Computed values

Formula	System	Theory	Remark	Result
Al-terminated θ-CuAl2(110)/C/Al2-terminated θ-CuAl2(110) junction with 11.5 C atoms/nm²	bottom-up layer sequence, 0° between close-packed rows	r²SCAN + Landauer transport	this method missed its lab check on sharp joins of pure metals; an idealized interface; may not be converged; a lower structure may exist	resistance–area product (RA) 3.00 fΩ m²; average electron reflection coefficient 72.9 %; area-normalized Landauer conductance 0.2427 ×10¹⁵ S/m²
hcp Ru(0001) / C11b MoSi2(110) junction	layers bottom-up, 3:1 surface cells, max. strain 1.9%, close-packed directions parallel	r²SCAN + Landauer transport	this method missed its lab check on sharp joins of pure metals; an idealized interface; sensitive to the cell, as the crystal has few channels	resistance–area product (RA) 16.1 fΩ m²; ⟨R⟩ for electrons impinging from the bottom Ru lead 97.2 %; R̄ (incident from the upper MoSi2) 58.2 %; area-normalized Landauer conductance 0.04821 ×10¹⁵ S/m²
CsCl-type NiAl(110) / 4 atomic planes of W2N (fcc metal with ordered N in half of its octahedral holes)(001) / CsCl-type NiAl(110) junction	layers given from bottom to top, coincidence supercell of 3:2:3 surface cells, strain ≤ 3.7%, close-packed directions rotated by 11° then 11° from one crystal to the next	r²SCAN + Landauer transport	this method missed its lab check on sharp joins of pure metals; an idealized interface	resistance–area product (RA) 2.08 fΩ m²; average electron reflection coefficient 68.0 %; area-normalized Landauer conductance 0.3263 ×10¹⁵ S/m²
asymmetric 21.8° grain boundary (1 -5 3)/(1 -17 5) (Σ21) in fcc Ir	-	r²SCAN + Landauer transport	this method missed its lab check	resistance–area product (RA) 0.487 fΩ m²; mean electron reflection probability for incidence from the (1 -5 3) grain 49.6 %; mean electron reflection probability for incidence from the (1 -17 5) grain 49.9 %; area-normalized Landauer conductance 1.022 ×10¹⁵ S/m²
fluorite CoSi2(111)/CoSi2(111) interface (Si termination on both sides) with 3.3 × 10¹⁴ F atoms/cm²	stacking from bottom to top, close-packed rows parallel, leads aligned	r²SCAN + Landauer transport	this method missed its lab check on sharp joins of pure metals; an idealized interface; may not be converged	resistance–area product (RA) 1.26 fΩ m²; average electron reflection coefficient 51.1 %; area-normalized Landauer conductance 0.4051 ×10¹⁵ S/m²
the fcc Au(111) / fcc Cu(111) junction	listed from the bottom up, matched at 3:4 surface cells, strained by up to 0.1%, each crystal's close-packed rows turned from the last one's by 30°	PBEsol+SOC + Landauer transport	the same calculation in r2SCAN missed its lab check; an idealized interface	resistance–area product (RA) 0.262 fΩ m²; ⟨R⟩ for electrons impinging from the bottom Au lead 8.96 %; average electron reflection coefficient, incident from the top Cu 31.2 %; area-normalized Landauer conductance 0.7670 ×10¹⁵ S/m²
Mo2N (fcc metal with ordered N in half of its octahedral holes)(001) / fcc Ir(111) junction	listed bottom to top, common cell with 6:17 surface unit cells, peak strain 1.6%, successive crystals' close-packed directions rotated 4°	LAK + Landauer transport	the same calculation in r2SCAN missed its lab check on sharp joins of pure metals; an idealized interface; may not be converged; a lower structure may exist	resistance–area product (RA) 2.48 fΩ m²; average electron reflection probability R from the lower Mo2N side 59.1 %; average electron reflection coefficient, incident from the top Ir 84.5 %; area-normalized Landauer conductance 0.2898 ×10¹⁵ S/m²
the Σ55 (756)[11-2] symmetric tilt grain boundary in fcc Rh	-	PBEsol + Landauer transport	the same calculation in r2SCAN missed its lab check	resistance–area product (RA) 0.300 fΩ m²; average electron reflection coefficient 39.9 %; area-normalized Landauer conductance 1.331 ×10¹⁵ S/m²